[r²SCAN] strontium titanate (Imma), Ni-on-Ti substitution (Ni_Ti), substituted fraction x = 1/6: substitutional energy = 8.12 eV
[HSE] Ti4PdZn (P4/mmm): theoretical band gap = 0.00 eV